Simulation summary

Task: estimate the PBE0 result for CaBeH4 (I41/a).
Answer: Eg^PBE0 4.72 eV

Q: What does PBE0 give for CoS2O7 (C2)?
A: The Eg^PBE0 is 5.70 eV.